Calculated properties

Cu2Co3Mn3O16 in Cm
functional: r2SCAN+U
volumetric mass density: 5.04 g/cm³

orthorhombic YScCr2O8 in F222, No. 22
functional: r2SCAN+U
volumetric mass density: 4.09 g/cm³

tetragonal BaCuBiSb in P4/nmm, No. 129
functional: r2SCAN+rVV10
volumetric mass density: 7.47 g/cm³

trigonal Ga4V2O9 in P-3c1, No. 165
functional: r2SCAN+U
volumetric mass density: 5.89 g/cm³